We ran r²SCAN on an O atom (bonded to 2 In and 1 Zn; 2.37 Å from the defect) at an O vacancy holding one H (charge +1; as H on metal; the missing O was bonded to 2 In, 1 Ga and 1 Zn; nearest metals Ga at 1.6 Å, Zn at 2.0 Å, In at 2.2 Å, In at 2.6 Å and Zn at 3.3 Å) in amorphous InGaZnO4 quenched at 3 K/ps (remark: not checked against measurements; a learned potential made the glass; without the cell's charged background, about 0.2 eV higher per unit of positive charge; with the core hole its sign may differ) and found that its initial-state O 1s binding-energy shift (relative to its element's mean in the defect-free film) is 0.38 eV and its initial-state O 1s binding-energy shift (relative to the same atom without the defect) is 0.62 eV.

When o-HfO2 (Pca2₁, polar) (+1% biaxially strained (111) film, homogeneous polarization reversal along the T-phase path) is calculated with r²SCAN (remark: the same calculation in r2SCAN+rVV10 missed its lab check; real films switch at far lower fields), the intrinsic coercive field from the path's steepest slope (forward) is 18.6 MV/cm and the intrinsic coercive field from the path's steepest slope (backward) is 18.7 MV/cm.

We ran PBE0-D3(BJ)//ωB97X-D3(BJ) on the gas-phase dissociative ionization e⁻ + PHF2 → PF2⁺ + H + 2 e⁻ (remark: not checked against measurements) and found that its thermochemical threshold energy at 0 K is 12.02 eV.

We ran ωB97M-V//ωB97X-D3(BJ) on removal of one neutral chlorine atom from MoOFCl⁺ in vacuum to leave MoOF⁺ (remark: not checked against measurements) and found that its dissociation energy at 0 K is 3.28 eV.